Simulation summary

Ce2TiAlO6 (R-3); GGA-PBEsol (remark: doubtful); c: 13.00 angstrom